Mg<sub>5</sub>ZnS<sub>2</sub>Se<sub>2</sub>Te<sub>2</sub> in P1
functional: rMS-RPBEl
remark: doubtful: it includes the strain energy of another functional's geometry
ΔE<sub>mix</sub> vs. Cm Zn<sub>3</sub>SSeTe and Cm Mg<sub>3</sub>SSeTe: 16.87 meV per atom

Zn2MgSSeTe in P1
functional: LDA
remark: doubtful: it includes the strain energy of another functional's geometry
ΔE<sub>mix</sub> vs. Cm Zn<sub>3</sub>SSeTe and Cm Mg<sub>3</sub>SSeTe: 20.63 meV per atom

Mg<sub>3</sub>Zn<sub>3</sub>S<sub>2</sub>Se<sub>2</sub>Te<sub>2</sub> in P1
functional: B1WC
remark: doubtful: it includes the strain energy of another functional's geometry
ΔE<sub>mix</sub> vs. Cm Zn<sub>3</sub>SSeTe and Cm Mg<sub>3</sub>SSeTe: 20.24 meV per atom